Calculated properties

C49 TiSi2 (Cmcm), dilute P solute by DFT-r2SCAN (remark: it replaces Si; with a chemical potential of -0.05 eV for the replaced atom) => heat of solution from its element -0.13 eV
L12 Mn3Ge, Ba at infinite dilution by DFT-r2SCAN (remark: it replaces Mn; with a chemical potential of -0.05 eV for the replaced atom) => heat of solution from its element 4.35 eV
hexagonal Au2Ba (P6/mmm), Mn at infinite dilution by DFT-r2SCAN (remark: it replaces Au; with a chemical potential of -0.87 eV for the replaced atom) => heat of solution from its element 0.45 eV
cubic Rh3La4 (I-43d), In at infinite dilution by DFT-r2SCAN (remark: it replaces Rh; with a chemical potential of -1.44 eV for the replaced atom) => heat of solution from its element -0.44 eV
tetragonal NiSrGe3 (I4mm), Sb at infinite dilution by DFT-r2SCAN (remark: it replaces Ge; with a chemical potential of -0.12 eV for the replaced atom) => heat of solution from its element 0.03 eV
tetragonal PtMg2 (I4/mcm), Al at infinite dilution by DFT-r2SCAN (remark: it replaces Mg; with a chemical potential of -0.34 eV for the replaced atom) => heat of solution from its element -0.46 eV
Ni3Rh3S8 (R-3m), dilute Fe solute by DFT-r2SCAN (remark: it replaces Ni; with a chemical potential of -0.58 eV for the replaced atom) => heat of solution from its element -0.70 eV
Pu2C3-type Y2C3, Al at infinite dilution by DFT-r2SCAN (remark: it replaces Y; with a chemical potential of -0.68 eV for the replaced atom) => heat of solution from its element 2.06 eV
monoclinic Al7Co2Mn2 (C2/m), Ag at infinite dilution by DFT-r2SCAN (remark: it replaces Co; with a chemical potential of -1.03 eV for the replaced atom) => heat of solution from its element 0.01 eV
tetragonal Au2SrSi2 (I4/mmm), dilute boron incorporated on the silicon sublattice by DFT-r2SCAN (remark: with a chemical potential of 0.0 eV for the replaced atom) => heat of solution from its element 1.70 eV
Mo (Im-3m), dilute Ti solute by DFT-r2SCAN (remark: it replaces Mo) => heat of solution from its element -0.96 eV, heat of solution at saturation -0.17 eV, change of volume -0.3 Å³ per solute atom, strongest binding with a neighbouring vacancy -0.16 eV
C40 TaSi2 (P6_222), Sc at infinite dilution by DFT-r2SCAN (remark: it replaces Ta; with a chemical potential of -1.38 eV for the replaced atom) => heat of solution from its element -1.10 eV